When a-Hf0.51Al0.34Si0.15O1.83 is calculated with r²SCAN+rVV10 (remark: a learned potential made the glass), the harmonic lattice specific heat CV at 500 K is 0.452 kJ/(kg K) and the harmonic lattice specific heat CV at 600 K is 0.473 kJ/(kg K). When a-As0.32Se0.68 is calculated with r²SCAN+rVV10 (remark: a learned potential made the glass), the harmonic lattice specific heat CV at 500 K is 0.315 kJ/(kg K) and the harmonic lattice specific heat CV at 600 K is 0.317 kJ/(kg K).